Computed values

Crystal; Case; Theory; Remark; Stable charge with the Fermi level at the VBM of ZnO [e]; Stable charge with the Fermi level at the CBM of ZnO [e]
(V_O + H) complex near the interface of an amorphous Al2O3 layer on ZnO(11-20); within ZnO, 0.5 Å from interface no. 1; r2SCAN; "one site in one model; shallow levels aren't counted; the passivant doesn't stay bonded at the defect; its depth differs with its charge"; 3; 1